Ba2Ho(BO3)2Cl (No. 11)
functional: r2SCAN
elastic constant (C44): 28.7 GPa
elastic constant (C55): 27.4 GPa
elastic constant (C66): 42.7 GPa
elastic constant (C15): -13.9 GPa
elastic constant (C25): -9.3 GPa
elastic constant (C35): -7.9 GPa

La4PdGa12 (Im-3m)
functional: r2SCAN
elastic constant (C11): 137 GPa
elastic constant (C12): 44.7 GPa
elastic constant (C44): 55.9 GPa

C13H9ClO2 (No. 2)
functional: r2SCAN+rVV10
elastic constant (C24): 2.8 GPa
elastic constant (C25): 2.3 GPa
elastic constant (C26): 0.9 GPa
elastic constant (C34): -0.3 GPa
elastic constant (C35): -1.7 GPa
elastic constant (C36): -0.3 GPa

LaTi2Ga4 (No. 139)
functional: r2SCAN
elastic constant (C11): 184 GPa
elastic constant (C12): 68.7 GPa
elastic constant (C13): 44.0 GPa
elastic constant (C33): 151 GPa
elastic constant (C44): 9.3 GPa
elastic constant (C66): 65.6 GPa

HfTi2Pd4As4 (No. 6)
functional: r2SCAN
elastic constant (C46): 0.4 GPa

orthorhombic AgSCN (Pnnm)
functional: r2SCAN
elastic constant (C11): 34.4 GPa
elastic constant (C12): 14.1 GPa
elastic constant (C13): 14.2 GPa
elastic constant (C22): 43.4 GPa
elastic constant (C23): 13.8 GPa
elastic constant (C33): 18.2 GPa

Mg3Pt4Sn (No. 139)
functional: r2SCAN
elastic constant (C11): 219 GPa
elastic constant (C12): 103 GPa
elastic constant (C13): 121 GPa
elastic constant (C33): 193 GPa
elastic constant (C44): 79.8 GPa
elastic constant (C66): 86.0 GPa

Mg2Cu2In (No. 12)
functional: r2SCAN
elastic constant (C44): 43.2 GPa
elastic constant (C55): 33.1 GPa
elastic constant (C66): 34.8 GPa
elastic constant (C15): -1.3 GPa
elastic constant (C25): -19.2 GPa
elastic constant (C35): -14.1 GPa

YMnRuP2 (No. 119)
functional: r2SCAN
elastic constant (C11): 254 GPa
elastic constant (C12): 89.8 GPa
elastic constant (C13): 96.6 GPa
elastic constant (C33): 195 GPa
elastic constant (C44): 90.7 GPa
elastic constant (C66): 79.6 GPa

C15H12S4 (No. 18)
functional: r2SCAN+rVV10
elastic constant (C44): 6.4 GPa
elastic constant (C55): 4.2 GPa
elastic constant (C66): 5.6 GPa

C2H9Cl2NNiO4 (No. 4)
functional: r2SCAN+U+rVV10
elastic constant (C11): 40.8 GPa
elastic constant (C12): 21.9 GPa
elastic constant (C13): 21.9 GPa
elastic constant (C22): 52.9 GPa
elastic constant (C23): 22.2 GPa
elastic constant (C33): 55.7 GPa

La4Bi2AsN2 (No. 12)
functional: r2SCAN+rVV10
elastic constant (C46): -2.3 GPa